We ran PET-OMAD-S (machine-learned potential) on ScTa5 (space group P-62m) and found that its formation energy from the elements is 0.26 eV/atom.

We ran DFT (PBEsol) on tetragonal Zn2V6C (space group I4/mmm, tetragonal) and found that its formation energy from the elements is -0.14 eV/atom.

When tetragonal RbP3 (space group I4/mcm, tetragonal) is calculated with PET-OMat-S+D3(BJ) (machine-learned potential), the formation energy from the elements is 0.15 eV/atom.

When cubic RhMnTiGe (space group F-43m, cubic) is calculated with PET-OMat-S (machine-learned potential), the formation energy from the elements is -0.59 eV/atom.